Formula & Symmetry & Case & Functional & Remark & Surface formation energy [J/m²] \\
\hline
Co2B & I4/mcm & (101) surface, 7.9 Å film & LDA & doubtful: it includes the strain energy of another functional's geometry & 3.38 \\
molybdenum mononitride(11-20) surface & P63/mmc, No. 194 & t_film = 4.2 Å & r²SCAN & - & 2.56 \\